First-principles data

PBEsol gives tetragonal BCu2Se4Tl (I-4) a speed of sound (shear waves, polycrystal) of 2.041 km/s and a Debye temperature (elastic) of 248.7 K.

evGW0@r2SCAN predicts that CsRbHOCl (P1) (+1.5% biaxial strain in the (001) plane) has a calculated Eg (direct) of 6.070 eV.

r2SCAN gives Li5AgCu4 (Cmmm) (-2.25% uniaxial strain along [100]) a V/N of 13.6 Å³ per atom.

SevenNet-0 (machine-learned potential) gives tetragonal HfZrMoRh intermetallic (P4mm) a frequency of the lowest Γ-point optical mode (negative values denote imaginary frequencies) of 76.57 cm-1.